Computed values

## diamond cubic Si [Fd-3m], Au on Si's site next to interstitial vanadium (V, which isn't a vacancy), net spin 2 μB at charge +2 and 1 μB at charge +1
HISS results
remark: may be a broken-symmetry spin state; such values missed their lab check
vertical emission energy if radiative (electron capture at charge +2): 1.13 eV
vertical photoionization energy (electron release from charge +1): 1.35 eV
vertical emission energy if radiative (hole capture at charge +1): 0.07 eV
vertical photoionization energy (hole release from charge +2): 0.29 eV